Calculated properties

Q³ α-cristobalite SiO2(101) surface (4.9 SiOH nm⁻²), band of the symmetric C-H stretch of CH3 bonded to Si (3 modes per cell) at the reacting site before the step O-SiMe3* + ZrCl4 → O-ZrCl3* + SiMe3Cl (earlier: SiMe3(NMe2) binds at O-H and loses NMe2 as HNMe2), in-plane cell area of 1.6 nm² / rev-vdW-DF2 / average bond length for the stretching mode 1.103 Å
amorphous 1:2:1 indium-gallium-zinc oxide, O atom (bonded to 1 In and 3 Zn; 3.52 Å from the defect) at an O vacancy (charge 0; the missing O was bonded to 2 In, 1 Ga and 1 Zn; nearest metals Zn at 1.7 Å, In at 2.1 Å, In at 2.1 Å, Ga at 2.5 Å and In at 3.3 Å) / HSE06 on r2SCAN geometries (remark: such values missed their lab check; a learned potential made the glass) / ¹⁷O quadrupole coupling C_Q (eQV_zz/h) 2.45 MHz
AlSb, Ti replacing Al (TiAl), defect charge -1, spin moment 2 μ_B, concentration 1·10²⁰ cm⁻³, neglecting scattering by free electrons and holes / PBEsol (partly with r2SCAN force constants) + T-matrix and Boltzmann transport (remark: the same calculation in r2SCAN missed its lab check on dopants that give free carriers; the defect's scattering is probably a little low; leaves out scattering by the defect's spin or reorientation) / lattice thermal conductivity (LTC) at T = 200 K 30.6 W m⁻¹ K⁻¹ / lattice thermal conductivity (LTC) at T = 400 K 16.9 W m⁻¹ K⁻¹ / lattice thermal conductivity (LTC) at T = 600 K 11.6 W m⁻¹ K⁻¹
cubic ZnS, Al replacing Zn (AlZn) / r2SCAN with HSE06 band edges (remark: this method missed its lab check) / most positive stable charge state 1 e / q_min (lowest stable charge state) 0.00 e
beta-Si3N4, pair made of Al replacing Si and a missing N atom (AlSi–VN), 3-fold Si-coordinated N site, mean distance 1.73 Å, total magnetic moment 1 μB for q = +1 and 0 μB for q = 0 / DFT-HSE06 (remark: one charge is never the lowest (negative U); such values missed their lab check) / ħω_eff, charge state q = +1, along the +1/0 configuration coordinate 32 meV / E(q = 0, R_eq of q = +1) − E(q = 0, R_eq of q = 0) 1.66 eV / Huang–Rhys factor S for relaxation in charge state 0 from the geometry of charge state +1 36 / ħω_eff, charge state q = 0, along the +1/0 configuration coordinate 42 meV / emission FWHM at 0 K for electron capture in charge state +1 0.66 eV
the gas-phase abstraction Hf(N(CH3)2)3Cp + H → Hf(CH3NCH2)(N(CH3)2)2Cp + H2 / ωB97X-D3(BJ) / entropy of activation at 298 K with respect to the free reactants (doublet channel, 1 bar standard state) -97.9 J/(mol K) / zero-point energy correction to the activation enthalpy from separated reactants (doublet pathway) -4.6 kJ mol⁻¹
(001)Si/Si4O5N2 structure, O atom (bonded to 3 Si at 1.73 to 1.84 Å; 4.6 Å from the defect's centre; 0.7 Å into the amorphous Si4O5N2 from the interface) at an O vacancy (charge +1; spin moment 1 μB; 4.7 Å into the amorphous Si4O5N2 from the interface) in a stack / HSE06 ΔSCF (remark: atoms' shifts narrowly missed their lab check; one small model of the interface; the mean of any spin-split line; atoms move off their sites; a bond of the stack has broken) / O 1s binding energy shift with respect to the same atom without the defect 2.25 eV
silicon (amorphous, hydrogenated, 10 at.% H, cell formula H12Si108), reaction Si-H + CH3OH → Si-OCH3 + H2 of one molecule with one Si-H bond, on average for 3 bonds taken as representative / PBE0-D3(BJ) on r2SCAN+rVV10 geometries (remark: the same calculation in r2SCAN+rVV10 missed its lab check on reaction energies; a learned potential made the glass; some cells of the glass have a lower form) / reaction energy E_rxn (w.r.t. the isolated molecule and bare glass, by-product outgassed, negative if downhill) 0.01 eV
SiH* on Si/Ti-terminated Ti5Si3(0001) / r2SCAN+rVV10//rev-vdW-DF2 (remark: the same calculation in rev-vdW-DF2 missed its lab check; run without spin, with rev-vdW-DF2's change with spin added; the program warned about an electronic state) / E_f (vs. SiH4(g), H2(g)) -0.85 eV
monoclinic P21/c Hf0.25Zr0.75O2 with 3.12% cation-site Mg doping and 1.56% of O sites vacant for charge compensation, cell and ions relaxed to zero stress, single Zr24Hf7MgO63 SQS cell / r2SCAN+rVV10 / effective number of nearest neighbors of Mg 5.8 / mean bond length around Mg 2.122 Å / effective number of nearest neighbors of Zr 6.6 / mean bond length around Zr 2.136 Å / effective number of nearest neighbors of Hf 6.8 / mean bond length around Hf 2.130 Å
Hhfac adsorbed on Rh(100), Hhfac: hexafluoroacetylacetone (enol) / optB88-vdW//rev-vdW-DF2 (remark: the same calculation in rev-vdW-DF2 missed its lab check on binding energies) / ΔG_ads (harmonic approximation, 200 °C, 10 Pa) -0.99 eV / ΔG_ads (harmonic approximation, 300 °C, 10 Pa) -0.68 eV / ΔG_ads (harmonic approximation, 400 °C, 10 Pa) -0.37 eV
gas-phase ion-pair formation e⁻ + ScCl2(OtBu) → ScCl(OtBu)⁺ + Cl⁻ + e⁻ / B2GP-PLYP-D3(BJ)//ωB97X-D3(BJ) (remark: not checked against measurements) / 0 K thermochemical threshold energy 7.95 eV
(001)-oriented monoclinic ZrO2 after surface hydroxylation (7.5 × 10¹⁴ OH/cm² in bridging sites), C atom (in C6H17HfN2O; bonded to 3 H and C; one of 2 alike) of the adsorbed product of the step O-Hf(NEtMe)3* + H2O → O-Hf(NEtMe)2(OH)* + HNEtMe (earlier: Hf(NEtMe)4 binds at O-H and loses NEtMe as HNEtMe), surface coverage 0.93 nm⁻² / HSE06 ΔSCF on r2SCAN+rVV10 geometries (remark: not checked against measurements; the product may have lower forms) / C 1s photoelectron peak shift on the binding-energy scale, taking C bonded to 3 H and one C in vapor-phase TEMAH as zero -0.63 eV
2H-MoSe2, Pt replacing Mo (PtMo), under the most favourable growth conditions for the dopant, Δμ_Pt = -0.2 eV and Δμ_Mo = -1.14 eV relative to the elemental phases / r2SCAN+rVV10 with HSE06 band edges (remark: not checked against measurements) / formation energy in the +2 charge state with the Fermi level at the valence band maximum 2.98 eV / formation energy in the +1 charge state with the Fermi level at the valence band maximum 2.73 eV / formation energy in the 0 charge state with the Fermi level at the valence band maximum 3.02 eV / formation energy in the -1 charge state with the Fermi level at the valence band maximum 3.72 eV / formation energy in the -2 charge state with the Fermi level at the valence band maximum 4.96 eV / ΔH_f (E_F = E_VBM + E_g/2) 3.02 eV
alpha-Al2O3 (space group R-3c), pair made of Ca replacing Al and an interstitial H atom (Ca_Al–H_i), charge +2, spin 1, about C1 symmetry, nucleus: Al with 6 O at 1.80 to 2.19 Å, 2.19 Å from the atom with the most spin / DD-PBE0 on HSE06 geometries (remark: the isotropic part lacks core polarization) / isotropic ²⁷Al HFCC -12.9 MHz / b(²⁷Al) = (A_∥ − A_iso)/2 0.31 MHz
amorphous In2O3, O atom (bonded to 3 In; 2.88 Å from the defect) at an O vacancy (charge +2; the missing O was bonded to 4 In; nearest metals In at 2.2 Å, In at 2.6 Å, In at 2.7 Å, In at 2.8 Å and In at 3.6 Å) / LAK on r2SCAN geometries (remark: such values missed their lab check; a learned potential made the glass; includes a lasting rearrangement of the glass) / ¹⁷O quadrupole coupling C_Q (eQV_zz/h) 5.07 MHz
La2Si2O7 with an amorphous structure, one N2 molecule, at one cell's bottleneck, in a ring of 2 La, 3 Si and 5 O atoms, centred 0.7 Å from the nearest atom of the undisturbed glass, closest contact N to O 2.47 Å / PBE0-D3(BJ) on r2SCAN+rVV10 geometries (remark: not checked against measurements; a learned potential made the glass; bonds of the glass change; a lower site may be missing) / energy barrier for diffusion along the easiest path through the glass (highest point minus lowest-energy site) 2.29 eV
O vacancy near the SiO2/Al0.25Ga0.75N interface, polar faces of Al0.25Ga0.75N, 3.0 Å into the amorphous SiO2 from interface 1, the metal face, (0001), of Al0.25Ga0.75N against SiO2, total charge 0, reaction: Si-Si + H2O → Si-OH + H-Si / RPBE (remark: one path at one site in one model; may include a change elsewhere in the stack; not checked against measurements) / E_a,fwd 3.05 eV / E_a,rev 2.53 eV / energy change of the reaction (products minus reactants) 0.52 eV
COOH on Cl-precovered Ir(111) (7.8 Cl/nm²), in-plane cell area 1.03 nm² / RPBE//rev-vdW-DF2 (remark: the same calculation in rev-vdW-DF2 missed its lab check on clean surfaces; the layer rearranges into a higher form than its reference, and a lower one may exist; the search may have missed a lower arrangement of the layer) / formation energy w.r.t. H2O(g) + CH4(g) + H2(g) 2.79 eV / change in adsorption energy relative to the clean surface (positive = weaker binding) 0.89 eV
Si vacancy with added H near the interface of nitrided SiO2 on 4H-SiC(11-20), interface 1, 2.2 Å inside the 4H-SiC / DFT-r2SCAN (remark: one site in one model; the defect moves or rebonds away from this site; includes a wider rearrangement of the stack; the passivant doesn't stay bonded at the defect; its depth differs with its charge; not checked against measurements) / E_b(H) at constant q = +1 (vs. free H atom, E_b > 0 means bound) 2.26 eV
glassy InGaZnO4, Zn atom (with a share of the trapped electrons; neighbours O at 1.94, 2.01 and 2.20 Å; nearest metal In at 2.65 Å; 1.89 Å from the defect) at an O vacancy holding one H (charge -1; as H on metal; the missing O was bonded to 2 In, 1 Ga and 1 Zn; nearest metals In at 1.8 Å, Zn at 1.9 Å, Ga at 2.3 Å, In at 2.6 Å and Zn at 3.0 Å) / DFT-r2SCAN (remark: a learned potential made the glass; it may ionize in a larger cell; metals trap two of the electrons, and in HSE06 such forms are almost never as stable as charge +1) / n_s(defect) − n_s(no defect) within the same atom's sphere 0.07
reaction Ru(CH2CHCH2)2(cod)* → Ru(CH2CHCH2)(CH2CCH2)(cod)* + H* on Ru(0001) precovered with 7.5 NH per nm², 1.59 nm² cell, cod: 1,5-cyclooctadiene / optB88-vdW//rev-vdW-DF2 (remark: the same calculation in rev-vdW-DF2 missed its lab check on clean surfaces' barriers; the layer has a lower arrangement that the search missed) / reaction barrier measured from the adsorbed reactant 0.92 eV
first transition state in the aqueous cleavage of the Ta-N bond of TaO(OH)2-NHTaO(OH)2 (a cluster model of the oxidised surface of a nitride of Ta) by HO2⁻ (keeping its O-O bond), 3 further explicit waters, etchant at 1 mol/L, a path on which the metal first binds the new group; at this point: Ta-O forms / B3LYP-D4/C-PCM / Ta–N distance to the leaving group 2.199 Å / imaginary frequency magnitude 70 cm^-1 / Ta-O distance (forming bond) 3.285 Å / attack angle relative to the bond to the leaving group 87 degrees
Hf2Si2O5N2 with an amorphous structure, reaction Si-O + HBr → Si-Br + H-O of one molecule with one Si-O bond, scission of one 1.61 Å bond chosen for its low-lying transition state, with 3 O and 1 N around the attacked silicon and 2 Si subtending 176° at the leaving oxygen / PBE0-D3(BJ) on r2SCAN+rVV10 geometries (remark: the same calculation in r2SCAN+rVV10 missed its lab check on reaction energies; a learned potential made the glass; other bonds change too; the search is unsure in glasses with a metal; the attacked bond doesn't fully break) / product-state energy with the free molecule plus empty glass as the zero of energy (negative = more stable) 0.84 eV
TiAlN2 (space group I41/amd), C hopping between interstitial positions, C substitutional on a N site by kick-out in the ground state, highest saddle of 3D migration, C coordinated by 2 N + 1 Al + 1 Ti / DFT-r2SCAN (remark: rough, from a coarse k-mesh) / trace of the relaxation volume tensor 13.0 Å^3
amorphous ternary oxide containing indium and zinc in a mole ratio of 1 to 2, O atom (bonded to 4 In; 3.46 Å from the defect) at an O vacancy (charge +2; the missing O was bonded to 1 In and 3 Zn; nearest metals Zn at 1.6 Å, Zn at 2.2 Å, Zn at 2.2 Å, In at 3.2 Å and In at 3.3 Å) / DFT-r2SCAN (remark: not checked against measurements; a learned potential made the glass; includes a lasting rearrangement of the glass; without the cell's charged background, about 0.2 eV higher per unit of positive charge; with the core hole its sign may differ) / initial-state ΔBE(O 1s) vs. the O mean in the defect-free film -0.06 eV / initial-state O 1s core-level shift (CLS) from the same atom's binding energy in the pristine structure -0.27 eV
BN (space group F-43m), Fe on B's site, charge 0, spin 5/2, about Td symmetry, nucleus: N with 3 B at 1.53 Å and 1 Fe at 1.81 Å, 1.81 Å from the atom with the most spin, mean of 4 alike / DFT-HSE06 / p-orbital spin population in the atom's PAW sphere 0.114 electrons
hydroxylated (110) face of rutile SnO2 with 4.7 terminal OH and 4.7 bridging OH per nm², reaction O-SnMe(NMe2)2* + H2O → O-SnMe(NMe2)(OH)* + HNMe2 (co-reactant's ligand exchange; following O-H* + SnMe(NMe2)3 → O-SnMe(NMe2)2* + HNMe2; the grafted Sn is bonded to one O and one OH of the surface), A = 1.29 nm² per surface cell / RPBE//r2SCAN+rVV10 (remark: not checked against measurements; sensitive to the slab's thickness) / binding energy before reaction (negative if bound) -0.27 eV / E_rxn (separated products vs. separated reactants) -0.96 eV
Nb adatom on Al(100) / r2SCAN+rVV10 (remark: this method missed its lab check on metal adatoms; the adatom is metastable, as it's lower once it enters or rearranges the surface; functionals disagree on its spin) / adatom adsorption energy, E_ads = E(slab+atom) − E(slab) − E(atom) -4.379 eV
NiF2(110), reaction Ni(OCH3)* + F* → Ni vacancy + NiF(OCH3)(g) at a top Ni atom (originally bonded to 5 F), surface area of 1.20 nm² per cell / rev-vdW-DF2//r2SCAN+rVV10 (remark: not checked against measurements) / energy cost of releasing the etch product from the surface into the gas phase 4.14 eV
one F atom replacing one O atom in amorphous In-Ga-Zn oxide (In:Ga:Zn atomic ratio 2:1:2), at the oxygen site bound to zinc at 2.03 and 2.08 Å and to indium at 2.11 and 2.25 Å prior to defect formation / DD-PBE0 (remark: a learned potential made the glass; not checked against measurements; one site in one model; includes a lasting rearrangement of the glass) / Fermi level, counted upwards from the conduction band minimum, at which the ion takes two electrons and parts into a neutral O vacancy and a distant ion (charge +1) 0.33 eV
the gas-phase insertion VCl4 + SiCl2 → V(SiCl3)Cl3 / PW6B95-D3(BJ) on a saddle from the learned potential OrbMol-v2 (remark: not checked against measurements; DFT didn't confirm this saddle) / saddle-point electronic energy relative to the reactant asymptote on the doublet potential energy surface -19.8 kJ mol⁻¹